compound & symmetry & system & method & remark & ZPL energy for electron capture by the +3 charge state [eV] & relaxation energy for electron capture in charge state +3 [eV] & E$_{em}$ (radiative e⁻ capture, initial charge +3) [eV] & PL band width W(300 K) for electron capture by the +3 state [eV] \\
\hline
palladium(II) selenide & P4$_{2}$/mbc & Se self-interstitial (Se$_{\mathrm{i}}$) & r2SCAN with HSE06 band edges & further charges may be stable & 0.55 & 0.11 & 0.45 & 0.18 \\